Computed values

At the HISS level, interstitial O near SiO<sub>2</sub> on the (0001) and (000-1) faces of 4H-SiC (SiO<sub>2</sub>/4H-SiC(000-1) C-face interface 2, 0.6 Å into the amorphous SiO<sub>2</sub>, neighbours 2 Si at q = 0 and 2 Si at q = -2) (remark: one site in one model; includes a wider rearrangement of the stack; its rebonding leaves an atom further out short of a bond; the defect moves or rebonds away from this site; not converged with the cell's size; the same calculation in HSE06 missed its lab check) shows a defect effective U parameter centered on charge state -1 of -0.41 eV.